According to r²SCAN, the (100) surface of YScInN3 (C2/m) (14.7 Å film) has a surface formation energy of 2.47 J/m2.
At the vdW-DF level, ordered Mg$_{0.25}$Zn$_{0.75}$O (11$\bar{2}$0) (P3m1, trigonal) (6.5 Å thick layer) (remark: doubtful: it includes the strain energy of another functional's geometry) shows a surface formation energy of 1.34 J/m2.
At the GGA-PBEsol level, InBi (100) (P4/nmm, tetragonal) (7.3 Å thick layer) shows a surface formation energy of 0.47 J/m2.
At the LAK level, the (010) surface of CsHClF (Ima2) (10.3 Å film) (remark: doubtful: it includes the strain energy of another functional's geometry) shows a surface formation energy of 0.19 J/m2.
At the r²SCAN level, the (110) surface of rutile GeO2 (P42/mnm) (15.7 Å film) shows a surface formation energy of 1.20 J/m2.
According to PET-MAD-S 1.6 (machine-learned potential), ordered Zr$_{0.5}$Ti$_{0.5}$Si (010) (P2$_{1}$/m, monoclinic) (7.4 Å thick layer) has a surface formation energy of 1.98 J/m2.
At the revTPSS level, MgHgSeTe (11$\bar{2}$0) (P3m1, trigonal) (8.9 Å thick layer) (remark: doubtful: it includes the strain energy of another functional's geometry) shows a surface formation energy of 0.17 J/m2.
At the PET-MAD-S 1.6 (machine-learned potential) level, pyrite-type AuSb$_{2}$ (001) (6.8 Å thick layer) (remark: doubtful: the cells may differ in a second way, such as a distortion that only some of them made, so their differences needn't come from the stated change) shows a surface formation energy of 0.42 J/m2.
At the PET-OMat-S (machine-learned potential) level, CaGaGeH (11$\bar{2}$0) (P3m1, trigonal) (8.3 Å thick layer) shows a surface formation energy of 0.71 J/m2.
According to r²SCAN, ReCoB (100) (Pnma, orthorhombic) (8.3 Å thick layer) (remark: doubtful: it includes the strain energy of another functional's geometry) has a surface formation energy of 3.61 J/m2.
At the GGA-PBE level, NbAs (100) (I4$_{1}$md, tetragonal) (3.4 Å thick layer) shows a surface formation energy of 1.68 J/m2.
At the GGA-PBEsol level, IrPtSi$_{2}$ (010) (P2$_{1}$/m, monoclinic) (7.1 Å thick layer) shows a surface formation energy of 2.17 J/m2.
At the LDA (VWN) level, hcp Co (0001) (8.0 Å thick layer) (remark: doubtful: it includes the strain energy of another functional's geometry) shows a surface formation energy of 2.72 J/m2. In the lab, Co (β (HCP), P63/mmc) shows a mean surface energy of 2.1 J/m².
At the DFT-LDA level, the (110) surface of MgCdTe2 (I-42d) (6.9 Å film) (remark: doubtful: it includes the strain energy of another functional's geometry) shows a surface formation energy of 0.46 J/m2.
According to GGA-PBEsol, the (100) surface of Cs3BrI2 (Cmmm) (15.7 Å film) has a surface formation energy of 0.13 J/m2.
According to WC, ordered Hg$_{0.5}$Zn$_{0.5}$Te (11$\bar{2}$0) (R3m, rhombohedral) (11.1 Å thick layer) (remark: doubtful: it includes the strain energy of another functional's geometry) has a surface formation energy of 0.27 J/m2.
According to GGA-PBEsol, InAs (001) (Pa$\bar{3}$, cubic) (7.5 Å thick layer) (remark: doubtful: it includes the strain energy of another functional's geometry) has a surface formation energy of 0.33 J/m2. Experiment gives InAs (F-43m) a surface energy of 0.43 J/m² (single crystal, (110) face, indentation).
According to PET-OMat-S (machine-learned potential), CeNi$_{2}$As$_{2}$ (100) (I4/mmm, tetragonal) (8.0 Å thick layer) has a surface formation energy of 1.07 J/m2.
At the GGA-PBEsol level, IrTe$_{2}$ (010) (C2/m, monoclinic) (4.0 Å thick layer) shows a surface formation energy of 0.90 J/m2.
At the revPBE level, YFe$_{2}$Si$_{2}$ (100) (I4/mmm, tetragonal) (3.9 Å thick layer) (remark: doubtful: it includes the strain energy of another functional's geometry) shows a surface formation energy of 2.07 J/m2.
According to PET-OMat-S (machine-learned potential), L11 NiCu (10$\bar{1}$0) (R$\bar{3}$m, rhombohedral) (4.3 Å thick layer) has a surface formation energy of 2.05 J/m2.
According to MACE-MPA-0 (machine-learned potential), the (111) surface of VAg3 (Pm-3m) (9.5 Å film) has a surface formation energy of 0.82 J/m2.
According to rSCAN, B1 KCl (110) (11.0 Å thick layer) (remark: doubtful: it includes the strain energy of another functional's geometry) has a surface formation energy of 0.29 J/m2. Experimentally, KCl (Fm-3m) has a surface energy of 0.11 J/m² (298 K).
At the vdW-DF-C09 level, WC-type MoP (11$\bar{2}$0) (8.0 Å thick layer) (remark: doubtful: it includes the strain energy of another functional's geometry) shows a surface formation energy of 3.00 J/m2.